With DFT-HSE06, we obtain for MgBaSeSO8 (R3, no. 146) (at a pressure of 10 GPa) a lattice constant a of 4.822 Å, a lattice constant c of 20.89 Å, a density of 4.745 g/cm³, a mean distance to the nearest neighbour of 1.689 Å, a shortest distance from Se to its first shell of neighbours of 1.626 Å and a longest distance from Se to its first shell of neighbours of 1.638 Å. With rev-vdW-DF2, we obtain for 4Hb-TaS2 (-1.5% axial strain in the [1-100] direction) a density of states within about 0.4 eV of the Fermi level of 0.517 states/eV per atom, an energy relative to the unstrained cell of 2.474 meV/atom and a uniaxial stress, positive in tension of -2.718 GPa. Calculations on CrNb2Ti2N5 (R3m, no. 160) with DFT-PBEsol yield a density of states within about 0.4 eV of the Fermi level of 0.449 states/eV per atom, a spin polarisation near the Fermi level of 3.97 %, a largest spin moment on one atom of 2.053 μB and an energy relative to the R-3m order with 29% unlike pairs of 7.419 meV/atom. Calculations on Zr5VC6 (C2/m, no. 12) with PET-MAD-S 1.6 (machine-learned potential) yield a volume of 12 Å³/atom. Calculations on ZnCa2NSb (P21/m, no. 11) (-1% biaxial strain parallel to (100)) with DFT-HSE06 yield a volume of 22 Å³/atom. Calculations on Ti2SiN (R-3m, no. 166) with DFT (LDA) yield a density of states within about 0.2 eV of the Fermi level of 0.669 states/eV per atom and a mean Fermi velocity of 4.069 10⁵ m/s. With optPBE-vdW, we obtain for VHf2Se4Te2 (P3m1, no. 156) a density of states within about 0.2 eV of the Fermi level of 0.267 states/eV per atom, a spin polarisation near the Fermi level of 9.48 % and a largest spin moment on one atom of 1.002 μB. When SnTe (NaCl type, Fm-3m) is measured, the band gap is 0.18 eV (300 K). Calculations on SnTe (Pnma, no. 62) with DFT-HSE06 yield a computed band gap of 0.5 eV. With DFT-HSE06, we obtain for Au2SiSe3 (Cmc21, no. 36) (remark: doubtful: it relaxed to a cell whose proportions differ from the given one's by over 8%) a mean electron effective mass of 0.68 m_e. With DFT-r2SCAN, we obtain for AlPd5 (Pmmn, no. 59) an elastic Debye temperature of 271.9 K. With SevenNet-l3i5 (machine-learned potential), we obtain for RuTlAgF6 (F-43m, no. 216) a volume of 16 Å³/atom. Calculations on AgScCs2Br6 (Fm-3m, no. 225) with DFT-HSE06 yield a computed smallest direct gap of 4.365 eV and a hole mass (harmonic mean over directions) of 0.689 m_e. With r²SCAN+D3(BJ), we obtain for TiNbSn2S8 (P2/m) a computed band gap of 0.0 eV. With DFT-HSE06, we obtain for beta-PbO2 (P42/mnm) (+1% biaxial strain in the (001) plane) a computed smallest direct gap of 0.209 eV and a median energy of the optical transitions of 5.276 eV. Calculations on Ga2In2NSb3 (R-3m, no. 166) with HSE12s yield a computed band gap of 0.0 eV. Calculations on C10H8N2Se2 (P21/c, no. 14) with DD-r²SCANH yield a computed band gap of 4.1 eV.